Computed values

amorphous HfO2 surface bearing 6.7 OH groups per nm², reaction O-H* + Hf(MeCp)2Me2 → O-Hf(MeCp)Me2* + MeCpH (Hf(MeCp)2Me2 = dimethylbis(methylcyclopentadienyl)hafnium) at a full inhibitor layer of aniline (bound by aniline + OH* → C6H6N* + H2O; 4.2 per nm²), less one molecule per cell,, 1.19 nm² cell / r2SCAN+rVV10 (remark: not checked against measurements; a surface atom is drawn up, over an unknown barrier; an unconfirmed saddle; one patch of a glass that a learned potential made) / transition-state energy relative to the separated reactants: 2.25 eV / ETS − EIS, with the adsorbed state as initial state (IS): 3.09 eV / shift of the transition-state energy by the inhibitor, inhibited less uninhibited surface, each at its best site: 2.30 eV
oxygen vacancy in low-density amorphous InGaZnO4 (5.53 g/cm³), 168-atom sample no. 2, Fermi level at the conduction band minimum, against ½O2 / HSE06 hybrid DFT (remark: a learned potential made the glass; not checked against measurements) / formation energy of the most favorable site in the +2 charge state: 2.61 eV / formation energy of the most favorable site in the 0 charge state: 2.76 eV
α-Al2O3 (space group R-3c), vacancy of O, charge +1, spin 1/2, about C2 symmetry, nucleus: Al with 5 O at 1.79 to 1.96 Å, 2.94 Å from the atom with the most spin, mean of 2 alike / HSE06 hybrid DFT / ²⁷Al quadrupolar coupling constant: 5.18 MHz / electric field gradient asymmetry parameter: 0.29 / Voronoi spin population of the atom: 0.110 electrons / s-orbital spin population in the atom's PAW sphere: 0.003 electrons / p contribution to the site's PAW-sphere spin magnetisation: 0.010 electrons / d contribution to the site's PAW-sphere spin magnetisation: 0.007 electrons
(NH2 + H)/Si(100)-(2×1) (one pair per dimer, all NH2 on one side of the row), Mo atom (bonded to 2 O and 2 Cl, and to 2 N of the surface) of intact adsorbed MoO2Cl2, coverage 0.85 per nm² / r2SCAN on r2SCAN+rVV10 geometries (remark: at best metastable, as a reacted form is lower; less sure, as electrons probably drifted into a level that the hole pulls down) / Bader charge on Mo in the core-hole state, including the charge of the hole: 2.11 e / change in adsorbate Bader electron population from the ground state to the core-hole state (overestimates electron transfer): 0.67
an isolated pair of neutral Ga and Zr atoms, lowest electronic state found, head-on collision, by centre-of-mass energy / scalar-relativistic CCSD(T) (remark: not checked against measurements; less sure, as one determinant describes the pair poorly) / closest-approach distance at 3 eV: 1.860 Å / closest-approach distance at 10 eV: 1.627 Å
Ru_ad on hcp Ru(10-12), ideal cut, lowest-energy termination / RPBE (remark: the same calculation in r2SCAN missed its lab check; uses lower magnetic states in which it wasn't relaxed) / migration barrier along [010]: 0.94 eV / diffusion activation energy EA ∥ [010] (formation plus migration): 1.26 eV / migration barrier across [010]: 1.65 eV / activation energy Q for diffusion across the [010] direction, including formation and migration: 1.97 eV
cod adsorbed on Rh(111), cod: 1,5-cyclooctadiene / detailed balance with unit sticking on rev-vdW-DF2 (remark: this method missed its lab check on binding energies) / log₁₀ of the desorption rate coefficient in s⁻¹ at 200 °C: -3.5 / log₁₀ of the desorption rate coefficient in s⁻¹ at 300 °C: 0.4 / log₁₀ of the desorption rate coefficient in s⁻¹ at 400 °C: 3.1
amorphous SiO2 with 4.1 OH per nm², reaction [CHO2]* + Mo(CO)6 → [CHO2]Mo(CO)5* + CO at a full inhibitor layer of HCOOH (bound by HCOOH + OH* → CHO2* + H2O; 4.1 per nm²), less one molecule per cell,, 1.45 nm² cell, gas at 10 Pa / transition-state theory on optB88-vdW//r2SCAN+rVV10 (remark: not checked against measurements; one patch of a glass that a learned potential made; the slab has a lower form; with estimated vibrations) / Arrhenius activation energy for desorption of the gaseous product at 250 °C: 0.12 eV / decadic logarithm of the rate constant for release of the gaseous product from the surface in s⁻¹ at 250 °C: 12.4
3C-SiC (space group F-43m) doped with 1.8×10²¹ cm⁻³ P occupying 3.7% of the Si sites, periodic array of neutral dopants, at the undoped r2SCAN lattice, no spin-orbit coupling / r2SCAN meta-GGA (remark: the same calculation in HSE06 missed its lab check) / εF − εv: 2.397 eV / optical m* for n-type carriers: 0.385 m_0 / unscreened plasma energy ħω_p: 2.53 eV
EtSH adsorbed on bare Co(0001), coverage 1.19 per nm², intact / r2SCAN+rVV10 (remark: this method missed its lab check; at best metastable, as a reacted form is lower in r2SCAN+rVV10) / E_ads (negative for stable adsorption): -1.44 eV
O-site N dopant in amorphous InGaZnO (In/Ga/Zn = 10/1/1), at an O site originally bonded to In at 2.15 Å, In at 2.15 Å, In at 2.21 Å, In at 2.21 Å / r2SCAN meta-GGA (remark: a learned potential made the glass; not checked against measurements, and a related check on crystals missed; one site in one model) / ε(1+/1-) − Ev: 0.19 eV
CF4 on hydroxylated h-La2O3(0001) (10.0 OH/nm²), coverage 0.83 per nm², intact / r2SCAN+rVV10 (remark: one of several forms of this termination; the surface is metastable, as it has a lower form) / shortest interfacial F-La bond, adsorbate F to substrate La: 3.29 Å / largest-magnitude change in C-F bond length on adsorption (signed): 0.005 Å
clean β-Ga2O3(010) with an adsorbed H atom, coverage 0.73 per nm² / r2SCAN+rVV10 (remark: not checked against measurements; a self-trapped state could be lower; the gap nearly closes, so it's sensitive to the cell and method; the surface is metastable, as it has a lower form) / E_ads (negative for stable adsorption): -2.49 eV / binding energy relative to ½ H2 (negative = more stable than ½ H2): -0.15 eV
polar orthorhombic (Pca21) ZrO2 with Ti on 6.25% of the cation sites, (001) film at -3% biaxial strain, one quasi-random Zr30Ti2O64 cell / r2SCAN meta-GGA (remark: not checked against measurements) / one third of the trace of the static dielectric tensor at fixed strain: 25.1 / out-of-plane static relative permittivity of the film, strain-clamped: 28.2 / orientationally averaged ε∞: 5.18 / κ along the long axis a (static, fixed strain): 21.5 / constant-strain static dielectric constant, b-axis component: 25.7 / ε33^S (static, polar axis c): 28.2
AlSb (space group F-43m), vacancy on Sb's site, charge +3, no free-carrier scattering / PBEsol (partly with r2SCAN force constants) + T-matrix and Boltzmann transport (remark: the same calculation in r2SCAN missed its lab check on dopants that give free carriers; the defect's scattering is probably a little low; a lower structure may have been missed; this charge state may not be the stable one) / κL at 300 K with 1 × 10¹⁷ defects/cm³: 40.5 W/mK / 300 K lattice thermal conductivity at a defect density of 1E18 cm-3: 38.5 W/mK / lattice thermal conductivity at 300 K for a defect concentration of 1 × 10¹⁹ cm⁻³: 27.5 W/mK / lattice thermal conductivity at 300 K for a defect concentration of 1 × 10²⁰ cm⁻³: 10.8 W/mK
Ge_Al defect 2.7 Å beneath the Al-terminated (110) surface of γ-TiAl, indices of the four-atom cell / rev-vdW-DF2 / h_Ge above the clean-surface top atomic plane: -2.74 Å / Ge displacement from the ideal lattice site: 0.00 Å / shortest d(Ge–Al): 2.75 Å / shortest d(Ge–Ti): 2.82 Å / Ge Bader charge: -1.50 e / maximum relaxation distance of any host atom: 0.04 Å
anatase-type TiO2 with Si occupying 1 of the Ti sites in 8 formula units, (001) film at -2% biaxial strain, space group P2 / DFT-LDA (remark: not checked against measurements) / strain energy referenced to the fully relaxed, stress-free cell: 25.9 meV per formula unit / average in-plane stress (tensile positive): -5.9 GPa
Ir (space group Fm-3m), freestanding 2.32 nm thick membrane with (110) surface orientation, made, 17 atomic layers / r2SCAN meta-GGA / relaxed d_1,2 (top layer = 1): 1.172 Å / relaxed d_2,3 (top layer = 1): 1.435 Å / relaxed d_3,4 (top layer = 1): 1.357 Å
cyclopentadienyl (Cp) adlayer on Mo(111), 1.2 nm² cell / rev-vdW-DF2 / eΦ at an adsorbate coverage of 0.8 per nm²: 4.02 eV / mean atoms-in-molecules (Bader) net charge per adsorbate at 0.8 per square nanometre: -0.47 e / eΦ at an adsorbate coverage of 1.7 per nm²: 3.80 eV / mean atoms-in-molecules (Bader) net charge per adsorbate at 1.7 per square nanometre: -0.68 e / eΦ at an adsorbate coverage of 2.5 per nm²: 3.63 eV / mean atoms-in-molecules (Bader) net charge per adsorbate at 2.5 per square nanometre: -0.78 e
bare TiN(100) vs. a-SiO2, σ(OH) = 4.1 nm⁻², initial uptake of tricarbonyl(trimethylenemethane)ruthenium after the inhibitor CF3COOH (100 Pa; a full layer wherever it stays), precursor at 10 Pa / transition-state theory on r2SCAN+rVV10 (no better than guessing on published processes) (remark: this method missed its lab check on sticking probabilities; first steps on ideal surfaces, not a film's selectivity; one patch of a glass that a learned potential made; the reference surface relaxed to a lower form; the slab has a lower form; this approach missed its lab check on selectivity; uptake on TiN(100) may be too low) / decades of uptake selectivity, TiN(100) over SiO2, at 150 °C: -63.1
SiH2Cl2* → SiH2Cl* + Cl* on Si-terminated C54-TiSi2(111) with 8.8 Br/nm² preadsorbed, 1.36 nm² cell / r2SCAN+rVV10//rev-vdW-DF2 (remark: not checked against measurements; the surface itself rearranges; the layer rearranges into a lower form than its reference; an adsorbed state may be short-lived; the layer has a lower arrangement that the search missed; the search may have missed a lower arrangement of the layer; may include a further rebuilding of the surface; the layer is metastable) / ΔE_rxn (species adsorbed separately): 0.81 eV
gaseous Si(OMe)3(OiPr), name: isopropoxytrimethoxysilane / ωB97M-V//ωB97X-D3(BJ) / O 2p character of the orbital vacated on vertical ionization: 70 % / C 2p character of the orbital vacated on vertical ionization: 19 % / H 1s character of the orbital vacated on vertical ionization: 7 % / root-mean-square radius of the orbital emptied on vertical ionisation: 2.0 Å
anatase TiO2 (space group I41/amd), Sr_Ti / r2SCAN meta-GGA / d_min(Sr–O), q = 0: 2.24 Å / off-center displacement of Sr (charge state 0): 0.61 Å
Cu at the Σ11 (113)[1-10] symmetric tilt grain boundary in fcc Al, one solute atom per 0.93 nm² / r2SCAN meta-GGA (remark: this method missed its lab check) / solute binding energy at the most stable site relative to a substitutional site in bulk Al, negative if bound: -0.05 eV
single Ni atom on suspended 1H-MoS2 monolayer with a 21.8° 5-7 tilt grain boundary having S-S bonds, at the transition state for passing through / r2SCAN+rVV10 / atom-to-midplane distance of the sheet: 0.54 Å / Bader charge on the Ni atom: 0.34 e / site-projected moment of Ni (Hirshfeld scheme): 0.44 μ_B / total spin moment of the cell: 0 μ_B / nearest-neighbor Ni–S distance: 2.14 Å / nearest-neighbor Ni–Mo distance: 2.54 Å
Si-O bond breaking by H2O, with assistance from H3PO4, in the water-solvated Si(OH)3-OSi(OH)F2 cluster model of SiO2, 3 further explicit waters, etchant at 1 mol/L, associative path / ωB97M-V/C-PCM//B3LYP-D4 (remark: this method missed its lab check; the change with temperature is unreliable) / per-bond log10 TST rate (rate in s⁻¹) for 1 M etchant at T = 80 °C: -0.4 / per-bond log10 TST rate (rate in s⁻¹) for 1 M etchant at T = 160 °C: -0.3
bimolecular oxidative-addition reaction between NiCl2(g) and SiH4(g) producing NiH(SiH3)Cl2(g) / ωB97X-D3(BJ) (remark: spin-contaminated; a species has a lower, rearranged form; a species is a high-lying singlet, not what would really form) / entropy change of the reaction at 298 K and 1 bar: -108.3 J/(mol K) / ΔZPE_rxn: -4.6 kJ/mol
the gas-phase dissociative electron attachment e⁻ + LaF3 → LaF2⁻ + F / ωB97M-V//ωB97X-D3(BJ) (remark: not checked against measurements) / 0 K thermochemical threshold energy: 5.83 eV
dissociative electron attachment to gas-phase Al(CF3)2 forming CF3⁻ and Al(CF3) / CCSD(T)//ωB97X-D3(BJ) (remark: not checked against measurements) / 0 K thermochemical threshold energy: -0.21 eV
gas-phase dissociative ionization e⁻ + nBuSH → CH3CH2CH2CH2S⁺ (rearranged) + H + 2 e⁻, parent molecule: 1-butanethiol / r2SCAN-D4//ωB97X-D3(BJ) (remark: not checked against measurements) / 0 K thermochemical threshold energy: 9.71 eV
(2×1)-reconstructed Ge(100) surface with each dimer capped by one OH and one H and all OH on the same side of the row, band of the O-H stretch of OH bonded to Ge (one mode per cell) at the reacting site after the step O-H* + Hf(NEtMe)4 → O-Hf(NEtMe)3* + HNEtMe, 1.3 nm² cell / rev-vdW-DF2 (remark: the product may have lower forms) / mean bond distance of the stretching bonds: 0.979 Å
In(NMe2)3 adsorbed on hydroxylated bixbyite In2O3(111), with 3.4 bridging OH per nm², coverage 0.56 per nm², intact / ωB97M-V//r2SCAN+rVV10 (remark: not checked against measurements; counts from the monomer, though the vapour can be largely dimers; at best metastable, as a reacted form is lower in r2SCAN+rVV10; a bond of the surface opens) / E_ads (negative for stable adsorption): -3.22 eV